We ran HSEsol on K₄InGa₃S₈ in P1 (remark: doubtful: it includes the strain energy of another functional's geometry) and found that its mixing enthalpy with respect to Pna21 KInS₂ and Pna21 KGaS₂ is 2.111 meV atom⁻¹.